First-principles data

1. 3C-SiC (space group F-43m), Fe on Si's site, 3C polytype, charge +1, spin 1/2, about D2d symmetry, nucleus: C with 4 Si at 1.88 to 1.89 Å, 3.62 Å from the atom with the most spin, mean of 4 alike: r²SCAN on HSE06 geometries (remark: the ground state is unsure; may be spin-contaminated) N↑ − N↓ in the atom's Voronoi cell 0.003 electrons
2. m-HfO2, F_{O}–Nb_{Hf} center, charge -1, spin 1/2, on the O site with 3 Hf at a mean 2.08 Å, about C1 symmetry, nucleus: Hf with 6 O at 2.04 to 2.20 Å and 1 F at 2.22 Å, 3.58 Å from the atom with the most spin: PBEsol on HSE06 geometries (remark: this charge is never the stable one) N↑ − N↓ in the atom's Voronoi cell 0.002 electrons